CoMo3 in Immm, +0.5% [001] uniaxial strain / DFT (r2SCAN) / lattice parameter along the a axis: 3.135 angstrom / length of lattice vector b: 4.332 angstrom / c: 8.667 angstrom / density: 9.786 g/cm³ / average nearest-neighbor distance ⟨d_NN⟩: 2.650 angstrom / shortest Co nearest-neighbour distance: 2.673 angstrom
MoN2 in P6_3/mmc, under 5 GPa pressure / DFT (r2SCAN) / lattice parameter along the a axis: 2.898 angstrom / c: 7.706 angstrom / density: 7.345 g/cm³ / average nearest-neighbor distance ⟨d_NN⟩: 1.611 angstrom / shortest N nearest-neighbour distance: 1.376 angstrom / longest N–neighbour distance in the first coordination sphere: 1.376 angstrom
Ga3P2Sb in Cm / DFT (r2SCAN) / lattice parameter along the a axis: 17.49 angstrom / length of lattice vector b: 4.016 angstrom / c: 8.050 angstrom / density: 4.745 g/cm³ / average nearest-neighbor distance ⟨d_NN⟩: 2.405 angstrom / interaxial angle β in the conventional cell: 103.4 °
ordered Mg0.8Zn0.2Se in I-4m2 / DFT (r2SCAN) / lattice parameter along the a axis: 4.154 angstrom / c: 29.51 angstrom / density: 3.636 g/cm³ / average nearest-neighbor distance ⟨d_NN⟩: 2.540 angstrom